{"compound": "InCu3Y4", "space_group": "R-3m, #166", "method": "DFT (r2SCAN)", "computed VBM–CBM gap [eV]": 0.00}
{"compound": "InSbO4", "space_group": "P21/c", "method": "hybrid DFT (HSE06)", "computed VBM–CBM gap [eV]": 2.94}
{"compound": "kyanite-type Al2GeO5", "space_group": "P-1", "method": "GW (G0W0 from r²SCAN)", "computed VBM–CBM gap [eV]": 7.40}
{"compound": "Sn2PdRhLa", "space_group": "P4/nmm, #129", "method": "hybrid DFT (HSE06)", "computed VBM–CBM gap [eV]": 0.00}